{"formula": "O at the Σ7 (111) twist grain boundary in fcc Cu", "case": "interstitial segregant, 0.86 atoms/nm² of boundary", "xc": "PBEsol + Landauer transport", "remark": "the same calculation in r2SCAN missed its lab check on pure metals' clean boundaries; the solute changed the boundary's structure; may not be converged", "segregation-induced change in GB specific resistance [fΩ m²]": 0.074, "specific resistance [fΩ m²]": 0.180, "mean electron reflection probability [%]": 16.7, "ballistic Landauer conductance per unit area [×10¹⁵ S/m²]": 0.9281}
{"formula": "Ta-decorated Σ13(431)/[1̄11] STGB in bcc-Mo", "case": "occupying Mo lattice sites, 0.99 solutes per nm²", "xc": "PBEsol + Landauer transport", "remark": "the same calculation in r2SCAN missed its lab check on pure metals' clean boundaries; may not be converged", "segregation-induced change in GB specific resistance [fΩ m²]": 0.003, "specific resistance [fΩ m²]": 0.774, "mean electron reflection probability [%]": 48.7, "ballistic Landauer conductance per unit area [×10¹⁵ S/m²]": 0.6295}